Q: What does PBEsol give for CaCu2Al [P63/mmc] (remark: without LO-TO splitting)?
A: The maximum zone-center phonon frequency (no LO-TO splitting) is 342 cm⁻¹.

Q: What does HSE06 give for Cs2KMoBr6 [Fm-3m] (on the lattice of Cs2KMoCl6) (remark: without LO-TO splitting)?
A: The maximum zone-center phonon frequency (no LO-TO splitting) is 263 cm⁻¹.

Task: estimate the PBEsol result for rhombohedral InRb2CsCl6 [R3] (remark: without LO-TO splitting).
Answer: maximum zone-center phonon frequency (no LO-TO splitting) 263 cm⁻¹

Task: estimate the MACE-MPA-0 (machine-learned potential) result for orthorhombic AuRuO3 [Pmmm] (remark: doubtful: it relaxed to a cell whose proportions differ from the given one's by over 8%; without LO-TO splitting).
Answer: maximum zone-center phonon frequency (no LO-TO splitting) 722 cm⁻¹

Q: What does r2SCAN give for MnRe3Ga4Si4 [I4mm] (remark: without LO-TO splitting)?
A: The maximum zone-center phonon frequency (no LO-TO splitting) is 450 cm⁻¹.

Q: What does PET-OMat-S+D3(BJ) (machine-learned potential) give for β-SeO2 ((001) in-plane biaxial strain of +1.6%, no out-of-plane cell relaxation) (remark: without LO-TO splitting)?
A: The maximum zone-center phonon frequency (no LO-TO splitting) is 890 cm⁻¹.

Task: estimate the HSE06 result for rhombohedral RhAcH6 [R-3m] ((0001) in-plane biaxial strain of -3%, no out-of-plane cell relaxation) (remark: without LO-TO splitting).
Answer: maximum zone-center phonon frequency (no LO-TO splitting) 2039 cm⁻¹

Task: estimate the r2SCAN result for hcp Ti (remark: doubtful: differences from other cells or methods may come from unequal k-meshes, smearings or other settings; without LO-TO splitting).
Answer: maximum zone-center phonon frequency (no LO-TO splitting) 170 cm⁻¹

Q: What does r2SCAN give for rhombohedral GaIn2Sc2N5 [R-3m] (remark: without LO-TO splitting)?
A: The maximum zone-center phonon frequency (no LO-TO splitting) is 646 cm⁻¹.

Task: estimate the PET-MAD-S 1.6 (machine-learned potential) result for cubic MoBaO3 (under biaxial strain of +1.2% in the (001) plane) (remark: without LO-TO splitting).
Answer: maximum zone-center phonon frequency (no LO-TO splitting) 528 cm⁻¹

Task: estimate the PET-OMAD-S (machine-learned potential) result for tetragonal CuAuHf2 [P4/mmm] (remark: without LO-TO splitting).
Answer: maximum zone-center phonon frequency (no LO-TO splitting) 140 cm⁻¹

Q: What does PET-MAD-S 1.6 (machine-learned potential) give for orthorhombic PdPt5 [Cmmm] ([001], [100] shear strain component = +1.5%) (remark: without LO-TO splitting)?
A: The maximum zone-center phonon frequency (no LO-TO splitting) is 189 cm⁻¹.